At the HSE06 level, the point defect Nb<sub>Zr</sub> in K<sub>2</sub>ZrTaO<sub>6</sub> (No. 225) (1 in 4) shows a substitution energy E<sub>sub</sub> of -1.05 eV.

According to HSE06, the (110) facet of TiVO<sub>4</sub> (No. 109) (11.4 Å film) (remark: doubtful: it includes the strain energy of another functional's geometry) has a surface energy γ of 0.56 J m⁻².

At the SCAN level, the (001) facet of SrHN (No. 63) (13.6 Å film) shows a theoretical band gap E<sub>g</sub> of 1.58 eV.

At the HSE06 level, the (100) facet of BaEr<sub>2</sub>NiO<sub>5</sub> (No. 71) (3.7 Å film) (remark: doubtful: this k-mesh is coarse for a metal) shows a valence band maximum below the vacuum level of 4.86 eV.

At the r2SCAN level, the point defect O<sub>i</sub><sup>0</sup> in Ag<sub>3</sub>MnP<sub>2</sub>O<sub>8</sub> (No. 2) (42-atom cell, from the pure elements) shows a defect formation enthalpy ΔH<sub>f</sub> of 1.83 eV.

At the r2SCAN level, the point defect Sn<sub>As</sub><sup>0</sup> (site 1 of 2) in Sn<sub>4</sub>As<sub>3</sub>S (No. 65) (32-atom cell, from the pure elements) shows a defect formation enthalpy ΔH<sub>f</sub> of 0.93 eV.

At the PET-MAD-S 1.6 (machine-learned potential) level, a neutral Zr vacancy in Zr2Pt3Se10 (P-3m1) (45-atom cell, from the pure elements) (remark: doubtful: it includes the strain energy of another functional's geometry) shows a defect formation enthalpy ΔH<sub>f</sub> of 7.56 eV.

At the WC level, IrRh<sub>3</sub> (No. 47) (remark: doubtful: it includes the strain energy of another functional's geometry) shows an E<sub>form</sub> of -0.01 eV per atom.

At the r2SCAN level, the point defect V<sub>Ir</sub><sup>0</sup> (site 4 of 4) in Nb<sub>2</sub>Ir<sub>9</sub>Rh (No. 123) (48-atom cell) shows a mean outward relaxation of the nearest neighbours around the defect of -0.026 Å and a greatest distance moved by any host atom of 0.100 Å.

According to vdW-DF2, ZrIrSi (No. 62) has a near-Fermi-level density of states (DOS, window half-width ≈ 0.4 eV) of 0.548 states/eV per atom.

According to PBEsol, the point defect N<sub>C</sub> in Ti<sub>2</sub>CSb (No. 166) (1 in 7) has a substitution energy E<sub>sub</sub> of -1.80 eV.

At the PET-OMat-S (machine-learned potential) level, the (110) facet of B<sub>2</sub>PAs (No. 122) (11.5 Å film) shows a surface energy γ of 1.66 J m⁻².

At the PET-MAD-S 1.6 (machine-learned potential) level, BaAg<sub>2</sub>InSn (No. 44) shows a bulk modulus K of 47 GPa.

According to PET-OMAD-S (machine-learned potential), ordered AlP<sub>0.5</sub>As<sub>0.5</sub> (No. 187) has an elastic stiffness coefficient c<sub>44</sub> of 21.79 GPa, a Voigt-Reuss-Hill Poisson ratio ν<sub>VRH</sub> of 0.357, a v<sub>L</sub> (polycrystal) of 5.716 km s⁻¹, a speed of sound (shear waves, polycrystal) of 2.694 km s⁻¹ and an elastic Debye temperature θ<sub>D</sub> of 351.3 K.

According to HSE03, Mn2Au4Pd3 (C2/m) (remark: not the ground state) has a net magnetic moment μ of 1.04 μB per atom.

At the r2SCAN+rVV10 level, a neutral Pd vacancy in ZrCo4Pd (F-43m) (24-atom cell) shows a near-Fermi-level density of states (DOS, window half-width ≈ 0.4 eV) of 0.894 states/eV per atom, a spin polarisation near the Fermi level of -61.02 %, a total spin magnetic moment of the cell of 24.06 μB and a highest spin moment of any atom of 1.823 μB.

According to r2SCAN, the point defect Mn<sub>Cu</sub> in HfCuAl<sub>5</sub> (No. 123) (1 in 4) has a substitution energy E<sub>sub</sub> of -0.82 eV.

According to HSE06, GeAs<sub>5</sub> (No. 12) has a near-Fermi-level density of states (DOS, window half-width ≈ 0.4 eV) of 0.354 states/eV per atom.

At the rigid-ion Morse (force field) level, the (001) facet of Sr<sub>2</sub>SiO<sub>4</sub> (No. 70) (9.7 Å film) shows a surface energy γ of 0.82 J m⁻².

At the PET-OMat-S (machine-learned potential) level, the (010) facet of Ba<sub>2</sub>PtAs<sub>2</sub> (No. 12) (6.4 Å film) shows a surface energy γ of 0.60 J m⁻².

According to SCAN, Ca<sub>2</sub>ZnNSb (No. 11) (remark: doubtful: it includes the strain energy of another functional's geometry) has an E<sub>form</sub> of -0.91 eV per atom.

At the MS-B86bl level, the point defect Cu<sub>Ni</sub> (site 5 of 5) in Fe<sub>3</sub>Co<sub>2</sub>Ni<sub>5</sub> (No. 156) (20% Cu) shows a near-Fermi-level density of states (DOS, window half-width ≈ 0.4 eV) of 0.944 states/eV per atom, a spin polarisation near the Fermi level of -60.91 %, a total spin magnetic moment of the cell of 13.96 μB and a highest spin moment of any atom of 2.626 μB.

At the PBEsol level, the (11-20) surface of AlNbCN (P3m1) (9.7 Å film) shows a WF of 3.74 eV.

According to r2SCAN, the (100) facet of AgInSe<sub>2</sub> (No. 33) (3.7 Å film) has an electron affinity of 3.65 eV.

According to PBE0@PBE, the (100) facet of BaSrZr<sub>2</sub>O<sub>6</sub> (No. 121) (8.7 Å film) has a valence band maximum below the vacuum level of 7.33 eV.

According to r2SCAN, the (101) facet of Ir<sub>3</sub>Si (No. 140) (10.9 Å film) has an average nearest-neighbor distance of 2.430 Å, an extent of the slab's atomic coordinates along the surface normal of 9.047 Å and a minimum distance between any two atoms of 2.380 Å.

According to HSE06, the point defect Lu<sub>Sn</sub> in stannite-type Cu<sub>2</sub>CdSnS<sub>4</sub> (1 in 4) has a theoretical energy of the lowest unoccupied state relative to the highest occupied state of 0.000 eV.

According to PBEsol+DMFT, Sb substituting for S (site 6 of 8) in Ta2WVS8 (P3m1) (1 in 24) has a max. long-lived d moment (PM state) of 0.572 μB and a largest unscreened (instantaneous) d-shell local moment of 1.837 μB.

According to HSE12s, the (100) surface of Co2Pt2Ni3 (C2/m) (12.0 Å film) has a theoretical band gap E<sub>g</sub> of 0.00 eV.

According to PET-OMAD-S (machine-learned potential), Na<sub>6</sub>LaLuAs<sub>4</sub> (No. 12) has a volume of 22.7 Å3/atom.

At the HSE06 level, the point defect Pb<sub>As</sub> in skutterudite IrAs<sub>3</sub> (1 in 24) shows a substitution energy E<sub>sub</sub> of 2.23 eV.

According to HSE06, a neutral O vacancy (site 2 of 4) in MgZrNb2O8 (C2) (24-atom cell, from the pure elements) (remark: doubtful: it includes the strain energy of another functional's geometry) has a defect formation enthalpy ΔH<sub>f</sub> of 5.37 eV.